crystal  system  functional  remark  tungsten 4f7/2 electron binding energy below the Fermi level after calibration against a single experimental peak [eV]  ΔBE(W 4f7/2) vs. the substrate peak [eV]
adsorbate-free W(110)  surface W atom (bonded to 10 W, and to O of the adsorbate; 0.1 Å above the adsorbate-free surface's top heavy atom; one of 3 alike) beside reacted NO (split into N (on W) and O (on W)), areal coverage of 0.88 per square nanometer  RPBE ΔSCF on r²SCAN+rVV10 geometries  its lab check passed, but had no case like this; other products may be lower  31.50  0.11